| Formula | Space group | Case | Theory | Remark | Result |
|---|---|---|---|---|---|
| D022 VAl3 | I4/mmm | +1% biaxial strain in the (110) plane, other dimensions held | PBEsol | - | min. optical phonon freq. at Γ (imag. as negative) 213.0 cm⁻¹ |
| LaBiSc2O6 | R3 | - | PBEsol | - | min. optical phonon freq. at Γ (imag. as negative) 95.34 cm⁻¹ |
| 3R-TaS2 | R3m | -1% biaxial strain in the (0001) plane | rVV10 | - | min. optical phonon freq. at Γ (imag. as negative) 219.6 cm⁻¹ |
| Zr4NiCu | Cmmm | - | EAM (force field) | - | min. optical phonon freq. at Γ (imag. as negative) 77.58 cm⁻¹ |
| La2Zr2O5Se2 | I4/mmm | at 6 GPa | PET-MAD-S 1.6 (machine-learned potential) | - | min. optical phonon freq. at Γ (imag. as negative) 43.57 cm⁻¹ |
| ScFeB2O6 | R-3 | - | r2SCAN | not the ground state | min. optical phonon freq. at Γ (imag. as negative) 200.6 cm⁻¹ |
| PbGe2 | P-3m1 | - | PET-MAD-S 1.6 (machine-learned potential) | metallic, and in good metals electrons carry most of the heat; the lattice part leaves out scattering by electrons, so may be too high | min. optical phonon freq. at Γ (imag. as negative) 26.83 cm⁻¹; mean κ_lat (T = 300 K) 7.029 W/(m K); κL (⊥ c, 300 K) 8.241 W/(m K); lattice thermal conductivity in the c direction at 300 K 4.604 W/(m K); isotropic average of the lattice thermal conductivity tensor at 300 K in the absence of isotopic disorder 7.210 W/(m K) |
| ordered KSe0.5S0.5 | P63mc | - | r2SCAN | - | min. optical phonon freq. at Γ (imag. as negative) 46.26 cm⁻¹; mean high-frequency relative permittivity 3.373; orientationally averaged refractive index in the long-wavelength limit 1.837 |
| ZrCoZnIn | F-43m | - | PBEsol | - | min. optical phonon freq. at Γ (imag. as negative) 125.2 cm⁻¹ |
| Li4AgAu3S4 | C2/m | - | r2SCAN | - | min. optical phonon freq. at Γ (imag. as negative) 20.36 cm⁻¹ |
| ScTaGa | P4/nmm | - | SevenNet-l3i5 (machine-learned potential) | - | min. optical phonon freq. at Γ (imag. as negative) 78.83 cm⁻¹ |
| BaYPd2P2 | P-3m1 | - | PET-OMat-S (machine-learned potential) | - | min. optical phonon freq. at Γ (imag. as negative) 71.03 cm⁻¹ |
| Cu2Ga2SO3 | Cm | - | PBEsol | - | min. optical phonon freq. at Γ (imag. as negative) 70.08 cm⁻¹ |
| BaMgAsBr | P4/nmm | +2% biaxial strain in the (110) plane, other dimensions held | HSE06 | - | min. optical phonon freq. at Γ (imag. as negative) 28.43 cm⁻¹ |
| Hg2ZnSTe2 | Cm | - | Stillinger-Weber (force field) | - | min. optical phonon freq. at Γ (imag. as negative) 53.92 cm⁻¹ |
| Mg2CdO3 | P-3m1 | - | r2SCAN | - | min. optical phonon freq. at Γ (imag. as negative) 131.2 cm⁻¹; mean κ_lat (T = 300 K) 10.50 W/(m K); κL (⊥ c, 300 K) 11.66 W/(m K); isotropic average of the lattice thermal conductivity tensor at 300 K in the absence of isotopic disorder 10.85 W/(m K) |
| alpha-platinum dioxide | P-3m1 | - | rev-vdW-DF2 | - | min. optical phonon freq. at Γ (imag. as negative) 496.4 cm⁻¹; mean κ_lat (T = 300 K) 253.8 W/(m K); κL (⊥ c, 300 K) 378.4 W/(m K); lattice thermal conductivity in the c direction at 300 K 4.615 W/(m K); isotropic average of the lattice thermal conductivity tensor at 300 K in the absence of isotopic disorder 270.6 W/(m K) |
| ZrTaSi | I4/mmm | +4.5% shear strain between [001] and [100] | PBEsol | - | min. optical phonon freq. at Γ (imag. as negative) 132.2 cm⁻¹ |
| L12 PtPd3 | - | -3% biaxial strain in the (001) plane | HSE06 | - | min. optical phonon freq. at Γ (imag. as negative) 125.3 cm⁻¹ |
| TaW5 | Cmmm | - | LDA | - | min. optical phonon freq. at Γ (imag. as negative) 150.5 cm⁻¹ |
| La3AuZn2 | P4/mmm | - | HSE06 | - | min. optical phonon freq. at Γ (imag. as negative) 52.62 cm⁻¹ |
| Zn3MoO6 | R3 | -2% biaxial strain in the (0001) plane | PBEsol | - | min. optical phonon freq. at Γ (imag. as negative) 60.60 cm⁻¹; mean high-frequency relative permittivity 6.521; orientationally averaged refractive index in the long-wavelength limit 2.554; signed birefringence (nε − nω) -0.059 |
| Na2LaSbTe4 | P2/m | - | PBEsol | - | min. optical phonon freq. at Γ (imag. as negative) 35.53 cm⁻¹ |
| ordered GeS0.375Se0.5Te0.125 | R3m | - | r2SCAN | - | min. optical phonon freq. at Γ (imag. as negative) 24.94 cm⁻¹; mean κ_lat (T = 300 K) 1.366 W/(m K); κL (⊥ c, 300 K) 1.734 W/(m K); lattice thermal conductivity in the c direction at 300 K 0.631 W/(m K); isotropic average of the lattice thermal conductivity tensor at 300 K in the absence of isotopic disorder 1.375 W/(m K) |